Computed values

r2SCAN gives TiVWFe₇Co₂ (Cm, No. 8) (remark: doubtful) a DOS within ~0.4 eV of EF of 0.895 states/eV per atom, a spin polarisation of the electronic states near the Fermi level of -73.77 % and a highest spin magnetic moment among all atomic sites of 2.183 μ_B.

HSE06 predicts that the (010) surface of FeBi2HfO6 (P21/c) (9.0 Å film) has a highest spin magnetic moment among all atomic sites of 3.573 μ_B.